{"compound": "In₇P₃As₄", "space_group": "Imm2, orthorhombic", "system": "neutral As on the In site (AsIn) (site 2 of 4), supercell size: 28 atoms", "method": "r2SCAN", "mean outward shift of the defect site's first shell of neighbours [Å]": -0.012, "largest shift of a host atom [Å]": 0.036}
{"compound": "Ti₅Mo₃", "space_group": "Pmm2, orthorhombic", "method": "HSEsol", "volume [Å³ per atom]": 16}
{"compound": "HfIrCoGa", "space_group": "F-43m, cubic", "method": "PET-OMat-S (machine-learned potential)", "volume [Å³ per atom]": 15}
{"compound": "ordered In₀.₁₂₅Ga₀.₈₇₅P", "space_group": "Amm2, orthorhombic", "method": "PBEsol", "calculated widest gap near the Fermi level [eV]": 1.389, "calculated gap between filled and empty levels [eV]": 1.389}
{"compound": "Hf₂TiSnS₈", "space_group": "C2/m, monoclinic", "method": "r2SCAN+D3(BJ)", "lattice constant a [Å]": 13.22, "lattice constant b [Å]": 3.585, "lattice constant c [Å]": 12.46, "density [g/cm³]": 4.932, "mean distance to the nearest neighbour [Å]": 2.487, "β of the conventional cell [°]": 117.2}
{"compound": "LiCu₂AgZrSe₄", "space_group": "P-42m, tetragonal", "method": "LDA", "remark": "doubtful: it includes the strain energy of another functional's geometry", "formation energy [eV per atom]": -0.7}
{"compound": "BaInGe", "space_group": "P3m1, trigonal", "system": "(11-20) face, 4.6 Å thick film", "method": "PBEsol", "density of states within about 0.2 eV of the Fermi level [states/eV per atom]": 1.108}
{"compound": "Rb₂CdO₂", "space_group": "Pbcn, orthorhombic", "system": "(001) face, 9.4 Å thick film", "method": "PBEsol", "calculated smallest direct gap [eV]": 1.320}
{"compound": "ordered PbS₀.₁₂₅Se₀.₇₅Te₀.₁₂₅", "space_group": "Cmmm, orthorhombic", "system": "neutral vacancy on the Pb sublattice (VPb) (next to 1 S and 5 Se), 32-atom cell, chemical potentials of the pure elements", "method": "PBEsol", "formation energy [eV]": 2.3}
{"compound": "CdAl₄As₂P₂S", "space_group": "Pm, monoclinic", "method": "PET-OMAD-S (machine-learned potential)", "bulk modulus [GPa]": 72}
{"compound": "MnFe₂Co", "space_group": "Pmm2, orthorhombic", "method": "r2SCAN", "density of states within about 0.2 eV of the Fermi level [states/eV per atom]": 0.504, "spin polarisation near the Fermi level [%]": -41.84, "largest spin moment on one atom [μB]": 3.504}
{"compound": "NbPdSi", "space_group": "Pnma", "system": "Pt substituting for Pd, 1 in 8", "method": "PET-OMat-S (machine-learned potential)", "substitution energy [eV]": -0.4}
{"compound": "Ni₂Co₃Cu₃Al₈", "space_group": "Amm2, orthorhombic", "method": "BEEF-vdW", "remark": "doubtful: it includes the strain energy of another functional's geometry", "energy of mixing from NiCu3Al4 and NiCo3Al4 in the Cmmm structure [meV/atom]": -1.882}
{"compound": "AsTe₂", "space_group": "P-3m1, trigonal", "system": "(10-10) face, 14.3 Å thick film", "method": "HLE17", "work function [eV]": 5.7}
{"compound": "MnIr2Al4", "system": "(0001) film, about 13 Å thick (on the ordered crystal's own axes), with Sn for the outermost Al", "method": "LDA", "work function [eV]": 4.6}
{"compound": "YPt5Al2", "space_group": "I4/mmm", "system": "(100) surface, 8.1 Å film", "method": "optB88-vdW", "work function [eV]": 4.6}
{"compound": "KLaTi₂O₆", "space_group": "C2/m, monoclinic", "system": "S at the O position (SO) (4-fold site), substituted fraction x = 1/18", "method": "PBEsol", "substitution energy [eV]": 2.9}
{"compound": "calcium hafnate", "space_group": "Cmcm, orthorhombic", "method": "r2SCAN", "lattice constant a [Å]": 7.967, "lattice constant b [Å]": 8.032, "lattice constant c [Å]": 8.041}
{"compound": "Li₂UTe₃", "space_group": "C2/m, monoclinic", "system": "(010) face, 6.4 Å thick film", "method": "PET-OMat-S+D3(BJ) (machine-learned potential)", "surface energy [J/m²]": 1.1}
{"compound": "Y4Ag3Zn", "space_group": "P4/mmm", "method": "PET-OMat-S (machine-learned potential)", "remark": "without LO-TO splitting", "highest zone-center phonon frequency [cm⁻¹]": 142}
{"compound": "GST124", "space_group": "R3m, rhombohedral", "system": "Na at the Ge position (NaGe), substituted fraction x = 1/7", "method": "r2SCAN+rVV10", "lattice constant a [Å]": 4.232, "lattice constant c [Å]": 42.77, "mean distance from the doped site to its 3 nearest neighbours [Å]": 3.076, "change in volume per atom [%]": 0.018}
{"compound": "Mg₆Pt₅Ag", "space_group": "P2/m, monoclinic", "system": "(001) face, 13.7 Å thick film", "method": "PBEsol", "work function [eV]": 4.3}
{"compound": "Nb₂Te₃", "space_group": "C2/m, monoclinic", "system": "(100) face, 12.4 Å thick film", "method": "r2SCAN", "remark": "doubtful: this method may have relaxed the cell to another structure than the given one", "work function [eV]": 4.7}
{"compound": "ordered Ba₀.₅Sr₀.₅RuIrO₆", "space_group": "C2, monoclinic", "method": "BEEF-vdW", "calculated band gap [eV]": 0.0}
{"compound": "Pd₂Au₃CuSn₆", "space_group": "C2/m, monoclinic", "system": "(110) face, 8.2 Å thick film", "method": "PBEsol", "surface energy [J/m²]": 1.0}
{"compound": "HgZn₂SSe₂", "space_group": "P3m1, trigonal", "method": "HSE06", "calculated widest gap near the Fermi level [eV]": 1.011, "calculated gap between filled and empty levels [eV]": 1.011}
{"compound": "Ti₄NbN₄", "space_group": "I4/m, tetragonal", "system": "(100) face, 6.7 Å thick film", "method": "HSE03", "density of states within about 0.2 eV of the Fermi level [states/eV per atom]": 0.468}
{"compound": "ordered Zr₀.₅Ti₀.₅N", "space_group": "P4mm, tetragonal", "system": "C at the N position (CN) (site 1 of 8), doped with 12.5% carbon", "method": "MGGAC", "density of states within about 0.4 eV of the Fermi level [states/eV per atom]": 0.392}
{"compound": "Pt2AuZn", "space_group": "P4/mmm", "method": "HSE03+SOC", "calculated band gap [eV]": 0.0}
{"compound": "ordered Zr₂Al₀.₇₅In₀.₂₅", "space_group": "Imm2, orthorhombic", "method": "r2SCAN", "density [g/cm³]": 6.092, "mean distance to the nearest neighbour [Å]": 2.868, "lattice constant a [Å]": 4.942, "lattice constant b [Å]": 11.93, "lattice constant c [Å]": 8.559, "mean distance from In to its 11 nearest neighbours [Å]": 3.116}
{"compound": "WMo₂SnS₈", "space_group": "P3m1, trigonal", "system": "neutral vacancy on the S sublattice (VS) (site 2 of 8), supercell size: 36 atoms", "method": "GFN1-xTB (tight binding)", "remark": "doubtful: it relaxed to a cell whose proportions differ from the given one's by over 8%", "density of states within about 0.4 eV of the Fermi level [states/eV per atom]": 0.110}
{"compound": "ordered Mg₀.₅Cd₀.₅O", "space_group": "Pmmn, orthorhombic", "system": "(100) face, 9.4 Å thick film", "method": "HISS", "ionization potential [eV]": 5.7}